Crystal  Symmetry  System  Functional  Remark  Result  measured
tetragonal TiW2Mn  P4/nmm, No. 129  -  PBEsol  -  formation energy -0.1 eV per atom  -
rhombohedral Y8GeP3Te4  R-3m, No. 166  point defect I_{Te} (site 1 of 2), 1 in every 8 substituted  vdW-DF2  doubtful: it includes the strain energy of another functional's geometry  substitution energy 0.7 eV  -
SrCu2SiS4  I-42m  (100) surface, 15.3 Å film  r2SCAN  -  ionization energy 4.9 eV  -
tetragonal WCrCo2  P4/mmm, No. 123  neutral point defect V_{Cr}, vs. pure elements, 32 atoms/cell  HSE06  doubtful: it includes the strain energy of another functional's geometry  formation energy 1.7 eV  -
zinc-blende ZnS  -  point defect Co_{Zn}, 25% Co doping  HSE06  doubtful  calculated widest gap near the Fermi level 2.923 eV; calculated gap between filled and empty levels 2.923 eV  undoped ZnS (sphalerite, F-43m): band gap = 3.6 eV (at Γ)
Sc3RhAl3Si2  P-62m  (10-10) surface, 5.7 Å film  HSE06  -  density of states within about 0.2 eV of the Fermi level 0.385 states/eV per atom  -
cubic BaSrUNiO6  F-43m, No. 216  -  PBEsol+U  -  volume 14 Å³ per atom  -
Au6AgIn3  P21/m  -  PBEsol  -  lattice constant a 8.397 Å; lattice constant b 4.630 Å; lattice constant c 10.35 Å; density 13.88 g/cm³; mean distance to the nearest neighbour 2.785 Å; β of the conventional cell 103.6 °  -